Computed values

the reaction CH3NH* → CH3* + NH* on Al/Cu-terminated η2-CuAl(001) (axes b < c < a)
functional: harmonic transition-state theory on rev-vdW-DF2
remark: this method missed its lab check on barriers
log10 of the forward rate constant in s⁻¹ at 200 °C: -8.5
log10 of the forward rate constant in s⁻¹ at 300 °C: -4.5
log10 of the forward rate constant in s⁻¹ at 400 °C: -1.7
log₁₀(k_−1/s⁻¹), reverse step, per site with θ = 1 for each reacting adsorbate, T = 300 °C: -7.1